At the HSE level, a (001) film of PtCu4 (about 7 Å thick) shows a mean density of states in a window of roughly ±0.2 eV centred on E_F of 0.224 states/eV per atom.